First-principles data

m-HfO₂ (111) slab in vacuum (P21/c, 5 cation layers), with 4 × (O added as a peroxide) on each face per 49 Å² cell | one-shot HSE06 on r²SCAN+rVV10 orbitals and geometries (remark: not checked against measurements) | surface energy (mean of both faces, relative to the crystal and free O2 at 0 K) 2.25 J m-2 | E_rel w.r.t. monoclinic P21/c bulk and O₂(g) at 0 K 681.7 meV per cation | oxygen adsorption energy E_ads per adatom in the peroxo configuration, with respect to the clean film and O₂ (exothermic if negative) 0.680 eV | Δ(E_vac − E_VBM) relative to the bare film (bulk VBM, mean of the two faces) 1.10 eV
a free-standing (001) film of 4 cation layers cut from antipolar orthorhombic (Pbca) ZrO2, indexed on a 10.1 × 5.3 × 5.1 Å cell, bare | one-shot HSE06 on r²SCAN+rVV10 orbitals and geometries (remark: not checked against measurements; it may have no barrier to the lower form; only metastable) | surface energy (mean of both faces) 1.65 J m-2 | energy with respect to the bulk monoclinic (P21/c) phase 736.2 meV per cation
free-standing (0001)-cut membrane of corundum-structured Ga₂O₃ (R3̄c) comprising 6 cationic layers, indexed on a 5.0 × 5.0 × 13.4 Å cell, with 1 H2O taken up on each face per 22 Å² cell | PBEsol on r²SCAN+rVV10 geometries (remark: the same calculation in r2SCAN+rVV10 missed its lab check) | surface energy (mean of both faces, relative to the crystal and free H2O at 0 K) 0.31 J m-2 | ΔE_ads per H₂O vs. the bare slab (exothermic if negative) -1.073 eV
free-standing (01-11) film of 6 cation layers cut from hexagonal (P-3m1) La2O3, indexed on a 3.9 × 3.9 × 6.1 Å cell, 2×1 cell, with 5 HF taken up on each face per 55 Å² cell | LDA on r²SCAN+rVV10 geometries (remark: not checked against measurements) | surface energy (mean of both faces, relative to the crystal and free HF at 0 K) -2.11 J m-2 | energy relative to the bulk hexagonal (P-3m1) phase and free HF at 0 K -600.7 meV per cation | ΔE_ads per HF vs. the bare slab (exothermic if negative) -2.026 eV
vacuum-separated Hf₀.₅Zr₀.₅O₂ (011) slab containing 5 cation planes and constructed from the antipolar orthorhombic structure (space group Pbca), indexed on a 10.0 × 5.2 × 5.1 Å cell, Hf and Zr in alternate planes, bare | PBEsol on r²SCAN+rVV10 geometries (remark: not checked against measurements; it may have no barrier to the lower form; only metastable) | surface energy (mean of both faces) 1.72 J m-2 | energy with respect to the bulk monoclinic (P21/c) phase 825.3 meV per cation | magnitude of the vacuum potential step across the slab 0.53 eV
6-cation-layer brookite TiO₂(001) slab in vacuum, indexed on a 9.2 × 5.4 × 5.1 Å cell, with 2 NH3 taken up on each face per 50 Å² cell | r²SCAN+rVV10 (remark: not checked against measurements) | surface energy (mean of both faces, relative to the crystal and free NH3 at 0 K) 0.59 J m-2
free-standing (0001) film of 6 cation layers cut from layered hexagonal (P63/mmc) ZnO, indexed on a 3.4 × 3.4 × 4.4 Å cell, bare | PBEsol on r²SCAN+rVV10 geometries (remark: not checked against measurements) | surface energy (mean of both faces) 0.47 J m-2 | energy relative to bulk wurtzite (P63mc) 221.0 meV per cation | energy of the crystal that it was cut from relative to the bulk wurtzite (P63mc) phase 122.7 meV per cation | magnitude of the vacuum potential step across the slab 0.01 eV
free-standing (011̄2)-cut membrane of corundum-structured Al₂O₃ (R3̄c) comprising 8 cationic layers, indexed on a 4.8 × 4.8 × 13.0 Å cell, with 1 HF taken up on each face per 24 Å² cell | r²SCAN+rVV10 (remark: not checked against measurements) | surface energy (mean of both faces, relative to the crystal and free HF at 0 K) 0.66 J m-2 | total energy minus the energies of α-phase bulk (corundum, R3̄c) and isolated HF at 0 K 126.0 meV per cation | ΔE_ads per HF vs. the bare slab (exothermic if negative) -2.311 eV